According to HSE06, on the structure from r2SCAN+U, Ni5ZrO4(BO3)2 (No. 26) has an ε_inf of 4.05.

According to r2SCAN, ZnGaPS (R3m) has an ε_inf of 7.25, a lowest optical phonon frequency at Γ of 78 cm^-1, a maximum zone-center phonon frequency with LO-TO splitting of 403 cm^-1 and a mean polar phonon frequency of 293 cm^-1.